First-principles data

a free-standing (011) film of 8 cation layers cut from polar orthorhombic (Pca21) Hf0.5Zr0.5O2, polar axis c, Hf and Zr in alternate planes, 1×2 cell, with 3 × (OH⁻ added on the positive face and H⁺ added on the negative face) per 75 Å² cell
functional: r2SCAN+rVV10
remark: not checked against measurements; it may have no barrier to the lower form; only metastable
mean distance from OH to its 2 neighboring cations at the surface with positive polarization charge: 2.20 Å
mean Bader charge on OH bonded to 2 cations at the positive polar face: -0.71 e